First-principles data

At the r²SCAN+D3 level, mercury(I) chloride [I4/mmm, tetragonal] (remark: the highest polar mode's) shows a TO phonon frequency at Γ of 227 cm-1. At the LDA level, β-caesium sulfate (remark: the highest polar mode's) shows a TO phonon frequency at Γ of 1137 cm-1. Experimentally, TlCl (Pm-3m) has a zone-centre TO phonon of 63 cm⁻¹ (infrared reflectivity oscillator fit). At the PET-OMat, harmonic, on a structure that the potential relaxed and DFT didn't level, B2 thallium(I) chloride (remark: too near zero to be told from an imaginary frequency) shows a TO phonon frequency at Γ of 17.1 cm-1. At the PBE0 level, titanium trisulfide [P2₁/m, monoclinic] (remark: the highest polar mode's) shows a TO phonon frequency at Γ of 592 cm-1. At the HSE06+D3 level, cubic STO (remark: the highest polar mode's) shows a TO phonon frequency at Γ of 563 cm-1. According to r²SCAN+D3, zircon-type ScPO4 [I41/amd] (remark: the highest polar mode's) has a TO phonon frequency at Γ of 1080 cm-1. Experimentally, SnTe (Fm-3m) has a zone-centre TO phonon of 3.2 meV, or 25.8 cm⁻¹ (rock salt, 4 K). At the PBE0 level, rock-salt SnTe [Fm-3m] (remark: negative for an imaginary frequency, so the structure is unstable in this method) shows a TO phonon frequency at Γ of -65.0 cm-1. Experiment gives EuSe (Fm-3m) a zone-centre TO phonon of 127.8 cm⁻¹ (cubic, 300 K, IR measurement). According to optB88-vdW, rock salt europium selenide [Fm3̄m, cubic] has a TO phonon frequency at Γ of 140 cm-1. In experiments on NiO (Fm-3m), the zone-centre TO phonon is 400 cm⁻¹ (298 K, green NiO, infrared). At the BEEF-vdW level, NiO [Fm-3m] shows a TO phonon frequency at Γ of 325 cm-1. In experiments on HgSe (F-43m), the zone-centre TO phonon is 130 cm⁻¹. According to PET-MAD, harmonic, on a structure that the potential relaxed and DFT didn't, zinc-blende HgSe [F-43m] has a TO phonon frequency at Γ of 111 cm-1. Measurements on MgO (Fm-3m) find a zone-centre TO phonon of 12.05 THz, or 401.9 cm⁻¹. According to revTPSS, magnesium oxide [Fm3̄m, cubic] has a TO phonon frequency at Γ of 392 cm-1. Experiment gives NaCl (Fm-3m) a zone-centre TO phonon of 164 cm⁻¹ (300 K, reststrahlen frequency). According to r²SCANh, B1 sodium chloride has a TO phonon frequency at Γ of 173 cm-1. At the r²SCAN0 level, perovskite potassium cobalt fluoride (remark: the highest polar mode's) shows a TO phonon frequency at Γ of 226 cm-1. In the lab, RbCl (Fm-3m) shows a zone-centre TO phonon of 119 cm⁻¹ (far-infrared spectroscopy). According to PBEsol, rock salt rubidium chloride [Fm3̄m, cubic] has a TO phonon frequency at Γ of 113 cm-1. Experiment gives AlN (F-43m) a zone-centre TO phonon of 655 cm⁻¹ (zincblende). According to revPBE+D3, cubic aluminum nitride [F4̄3m, cubic] has a TO phonon frequency at Γ of 665 cm-1. Experiment gives BaSe (Fm-3m) a zone-centre TO phonon of 100 cm⁻¹. According to rVV10, NaCl-type barium selenide has a TO phonon frequency at Γ of 108 cm-1.